Simulation summary

| compound | system | functional | remark | result |
|---|---|---|---|---|
| CHOH* → HCO* + H* on the Si-terminated tetragonal WSi₂(112) surface | - | r2SCAN+rVV10//rev-vdW-DF2 | the same calculation in rev-vdW-DF2 missed its lab check; the surface itself rearranges | barrier height from the adsorbed reactant to the transition state 0.90 eV |
| reaction Ir(hfac)(CO)2* → Ir(hfac)(CO)* + CO* on Ir(111) | hfac: hexafluoroacetylacetonate | RPBE//rev-vdW-DF2 | - | barrier height from the adsorbed reactant to the transition state 0.22 eV; apparent activation energy relative to the gas-phase reactant 0.15 eV |